DFT results

Calculations on the initial uptake of bis(ethylcyclopentadienyl)ruthenium after the inhibitor 2,2,6,6-tetramethyl-3,5-heptanedione (enol) (100 Pa; a layer with a one-molecule gap in each cell wherever it stays) on bare Cu(111) against SiOCH (modelled by methylated amorphous SiO2 with 2.8 Si-CH3 and 1.4 OH per nm²) (precursor at 10 Pa) with transition-state theory on optB88-vdW//r2SCAN+rVV10 (no better than guessing on published processes) (remark: r2SCAN+rVV10 missed its lab check on sticking probabilities; first steps on ideal surfaces, not a film's selectivity; one patch of a glass that a learned potential made; the limits are for a further step that takes 1 s or no time; the slab may have a lower form; this approach missed its lab check on selectivity; uptake on Cu(111) may be too high; uptake on SiOCH may be too high) yield a lower estimate of log10 of the relative uptake rate, Cu(111) vs. SiOCH, at T = 150 °C of 6.7, a lower estimate of log10 of the relative uptake rate, Cu(111) vs. SiOCH, at T = 350 °C of 7.6, an upper limit of the log10 uptake-rate ratio Cu(111)/SiOCH at 150 °C of 18.1 and an upper limit of the log10 uptake-rate ratio Cu(111)/SiOCH at 350 °C of 10.4.